First-principles data

* MgMnNi4Au2N2 [I4/mmm]: MACE-MPA-0 (machine-learned potential) (remark: not the ground state) bulk modulus 148 GPa
* ordered Mg0.5Cd0.5S0.25Se0.75 [P3m1], +2% equibiaxial strain in (11-20), other strain components zero: r2SCAN+D4 mean electronic relative permittivity 5.018, long-wavelength refractive index (mean over directions) 2.240
* Sc3Pd2Ni [P4/mmm], uniaxial strain ε = -1% along [110]: HSE06 hybrid DFT density of states within about 0.2 eV of the Fermi level 0.488 states/eV per atom, energy relative to the unstrained cell 0.616 meV/atom, uniaxial stress, positive in tension -1.289 GPa
* LuYBi2 [C2/m]: DFT (PBEsol) density of states within about 0.4 eV of the Fermi level 0.170 states/eV per atom, highest zone-centre vibration of the computed cell 157.7 cm⁻¹